With ωB97X-D3(BJ), we obtain for gaseous CoFCl(tmeda)⁺ (quintet, cation of: chlorofluoro(tetramethylethylenediamine)cobalt) an interatomic distance d(Co-F) of 1.728 angstrom, an interatomic distance d(Co-Cl) of 2.085 angstrom, a minimum Co–N distance between central atom and ligand of 2.058 angstrom, a longest Co(center)–N(ligand) distance of 2.063 angstrom, a ∠Cl–Co–F of 132 ° and a θ_min(Cl–Co–N) of 110 °.